WC predicts that a (110)-oriented ordered CuIn0.5Al1.5 surface in Fmm2, no. 42 (8.6 Å film) (remark: doubtful) has a D(E) averaged from about 0.2 eV below to about 0.2 eV above EF of 0.311 states/eV per atom. PBE gives a (100)-oriented ordered Zr0.5Ti0.5GeSi surface in C2, no. 5 (4.4 Å film) a D(E) averaged from about 0.2 eV below to about 0.2 eV above EF of 0.572 states/eV per atom. PBEsol predicts that a (11-20)-oriented O3-LiMoO2 surface (6.9 Å film) (remark: doubtful) has a D(E) averaged from about 0.2 eV below to about 0.2 eV above EF of 0.166 states/eV per atom. LDA gives a (0001)-oriented rhombohedral V2O3 surface (4.7 Å film) a D(E) averaged from about 0.2 eV below to about 0.2 eV above EF of 0.781 states/eV per atom and a largest local magnetic moment (spin contribution) of 2.175 Bohr magnetons. PBEsol gives the (100) surface of MgAl2 in Cmcm (8.3 Å film) (remark: doubtful) a D(E) averaged from about 0.2 eV below to about 0.2 eV above EF of 0.357 states/eV per atom. PBEsol gives a (010)-oriented Y2Mn2AlSb surface in Amm2, no. 38 (5.9 Å film) a D(E) averaged from about 0.2 eV below to about 0.2 eV above EF of 0.978 states/eV per atom, a spin polarization near the Fermi level of -33.61 % and a largest local magnetic moment (spin contribution) of 3.515 Bohr magnetons. LDA gives a (10-10)-oriented W2Mo surface in P-3m1, no. 164 (3.9 Å film) a D(E) averaged from about 0.2 eV below to about 0.2 eV above EF of 1.054 states/eV per atom. r2SCAN gives a (10-10)-oriented SrCu4As2 surface in R-3m, no. 166 (4.9 Å film) a D(E) averaged from about 0.2 eV below to about 0.2 eV above EF of 0.575 states/eV per atom.